First-principles data

| Crystal | Space group | System | Method | Result |
|---|---|---|---|---|
| ordered Sr₀.₇₅Ca₁.₂₅HfO₄ | No. 5 | gap: G0W0, wavelength: 589, thickness: 500 | an independent-particle absorption spectrum (r²SCAN, shifted to G0W0's gap) | calculated absorption onset offset E_onset − E_g 0.33 eV; refractive index at a wavelength of 589 nm 1.82; birefringence (λ = 589 nm) 0.011 |
| MgAl₂S₄ (magnesium thioaluminate) | No. 82 | gap: HSE06, wavelength: 589, thickness: 500 | an independent-particle absorption spectrum (r²SCAN, shifted to HSE06's gap) | calculated absorption onset offset E_onset − E_g 0.52 eV; polarization-dependent absorption edge shift 0.08 eV; α(589 nm) 0.00 per μm; theoretical maximum solar cell efficiency for a film 500 nm thick 0.0 %; refractive index at a wavelength of 589 nm 2.13; birefringence (λ = 589 nm) 0.009 |
| LiZnVO₄ (lithium zinc vanadate) | No. 146 | gap: HSE06, wavelength: 589, thickness: 500 | an independent-particle absorption spectrum (r²SCAN, shifted to HSE06's gap) | calculated absorption onset offset E_onset − E_g 0.06 eV; refractive index at a wavelength of 589 nm 1.94; birefringence (λ = 589 nm) 0.014 |
| Ca3TeO6 | P21/c | gap: HSE06, wavelength: 589, thickness: 500 | an independent-particle absorption spectrum (r²SCAN, shifted to HSE06's gap) | calculated absorption onset offset E_onset − E_g 0.51 eV; polarization-dependent absorption edge shift 0.06 eV; α(589 nm) 0.00 per μm; theoretical maximum solar cell efficiency for a film 500 nm thick 0.0 %; refractive index at a wavelength of 589 nm 1.84; birefringence (λ = 589 nm) 0.018 |
| Au₃Mg₂O₆Pa | No. 12 | gap: HSE06, wavelength: 589, thickness: 500 | an independent-particle absorption spectrum (r²SCAN, shifted to HSE06's gap) | calculated absorption onset offset E_onset − E_g 0.03 eV; refractive index at a wavelength of 589 nm 2.51; birefringence (λ = 589 nm) 0.258 |
| Ba5Nb2O10 | C2 | gap: HSE06, wavelength: 589, thickness: 500 | an independent-particle absorption spectrum (r²SCAN, shifted to HSE06's gap) | calculated absorption onset offset E_onset − E_g 0.29 eV; refractive index at a wavelength of 589 nm 2.11; birefringence (λ = 589 nm) 0.011 |
| Bi₂ILaO₄ | No. 123 | gap: HSE06, wavelength: 589, thickness: 500 | an independent-particle absorption spectrum (r²SCAN+D4, shifted to HSE06's gap) | calculated absorption onset offset E_onset − E_g 0.47 eV; polarization-dependent absorption edge shift 0.50 eV; α(589 nm) 0.00 per μm; theoretical maximum solar cell efficiency for a film 500 nm thick 9.2 %; refractive index at a wavelength of 589 nm 2.60; birefringence (λ = 589 nm) 0.220 |